DFT results

Formula, Space group, System, Functional, Result
hexagonal LiSrP(11-20) slab, P-6m2, 8.5 Å film, r²SCAN, mean distance to the nearest neighbour 2.582 Å; distance between the film's outermost nuclei 6.465 Å; shortest distance between two atoms 2.313 Å
tetragonal PtNi3Al4(100) slab, I4/mmm, 6.2 Å film, r²SCAN, mean distance to the nearest neighbour 2.462 Å; distance between the film's outermost nuclei 4.309 Å; shortest distance between two atoms 2.364 Å
monoclinic SrLaAgSe3(100) slab, P21/m, 15.3 Å film, GGA-PBEsol, mean distance to the nearest neighbour 2.790 Å; distance between the film's outermost nuclei 14.62 Å; shortest distance between two atoms 2.615 Å
tetragonal BaSc4Al5(101) slab, P4/mmm, 13.6 Å film, r²SCAN, mean distance to the nearest neighbour 2.931 Å; distance between the film's outermost nuclei 12.85 Å; shortest distance between two atoms 2.798 Å
hcp Co(0001) slab, -, 17.9 Å film, GGA-PBEsol, mean distance to the nearest neighbour 2.410 Å; distance between the film's outermost nuclei 15.78 Å; shortest distance between two atoms 2.389 Å
orthorhombic Nb2IrPdSi2(010) slab, Pmc21, 14.6 Å film, r²SCAN, mean distance to the nearest neighbour 2.491 Å; distance between the film's outermost nuclei 13.19 Å; shortest distance between two atoms 2.375 Å
monoclinic Al2Se5, C2/m, "2D slab, 2 layers", HSE06+D3, mean distance to the nearest neighbour 2.404 Å; height between the outermost atoms 10.03 Å; mean spacing of the layers 6.539 Å
tetragonal IrCoPtAl(110) slab, P4mm, 7.8 Å film, r²SCAN, mean distance to the nearest neighbour 2.535 Å; distance between the film's outermost nuclei 6.320 Å; shortest distance between two atoms 2.481 Å